## BCl3(a) → BCl2(a) + Cl(a) on the W(110) facet
rev-vdW-DF2 results
dTS(Cl-B), breaking bond: 2.22 Å
absolute value of the transition-state imaginary frequency, frozen slab: 262 cm^-1
net charge on the adsorbate at the saddle point (Bader partitioning): -1.00 e
ΔE_ZPE‡ for the forward reaction: -0.03 eV